Si(100)-(2×1), with one NH2 and one H on each dimer, and every NH2 on the same side of the row, band of the antisymmetric N-H stretch of NH2 bonded to Si (4 modes per cell) at the reacting site before the step N-H* + MoO2Cl2 → N-MoO2Cl* + HCl, 1.2 nm² cell / r2SCAN+rVV10 / average bond length for the stretching mode: 1.013 Å / k_∥ (Cartesian, interatomic, along the bond): 41.3 eV/Å²
NH2/NH-terminated β-Si3N4(0001) (6.0 NH2 nm⁻², 6.0 NH nm⁻²), band of the antisymmetric N-C stretch of CH3 bonded to N (mixed with the skeletal bend at Si bonded to two C and two N; one mode per cell) at the reacting site after the step N-H* + SiMe2(NMe2)2 → N-SiMe2(NMe2)* + HNMe2, A_cell = 1.5 nm² / r2SCAN+rVV10 (remark: the product may have lower forms) / average bond length for the stretching mode: 1.452 Å / k_∥ (Cartesian, interatomic, along the bond): 20.7 eV/Å² / relative contribution of the named vibration to the band: 59 %
OSiMe3/OH-terminated a-SiO2 (2.1 and 2.1 groups/nm², respectively), band of the O-H stretch of hydrogen-bonded OH bonded to Si (one mode per cell), A_cell = 1.5 nm² / rev-vdW-DF2 (remark: one small patch, and a learned potential made the glass) / average bond length for the stretching mode: 0.984 Å